Computed values

According to r2SCAN+rVV10, H2O adsorbed on a full inhibitor layer of (dimethylamino)trimethylsilane (bound by SiMe3(NMe2) + H* → SiC3H9* + C2H7N; 2.8 per nm²) on wurtzite CoO(0001) with 5.7 bridging OH per nm² (a model of native cobalt oxide) (surface cell area 1.40 nm²) (remark: includes a rearrangement of the surface) has a nearest-neighbor distance from the molecule's O to surface Co of 2.02 Å, a nearest-neighbor distance from the molecule's H to surface O of 1.61 Å, a percentage elongation of the most stretched O-H bond of the adsorbate of 5 % and a net charge of the adsorbed molecule by Bader charge analysis of 0.00 e.
At the r2SCAN+rVV10 level, MoO2Cl2 adsorbed on a full inhibitor layer of butanethiol (bound by BuSH → C4H9S* + H*; 3.6 per nm²), less one molecule per cell, on clean CoSi2(111) surface with Si-Co-Si trilayer termination (surface cell area 1.10 nm²) shows a nearest-neighbor distance from the molecule's O to surface Co of 2.01 Å, a nearest-neighbor distance from the molecule's Mo to surface Si of 2.51 Å, a nearest-neighbor distance from the molecule's O to surface Si of 1.66 Å, a vertical position of the precursor's Mo atom relative to the topmost non-hydrogen atom of the unperturbed layer, positive above of -4.0 Å and a net charge of the adsorbed molecule by Bader charge analysis of -1.43 e.